DFT results

InGaPSb in Cm was studied in r²SCAN, where its near-Fermi-level density of states (DOS, window half-width ≈ 0.4 eV) equals 0.058 states/eV per atom and its frequency of the highest optical mode at Γ in the computed cell equals 318.7 cm^-1.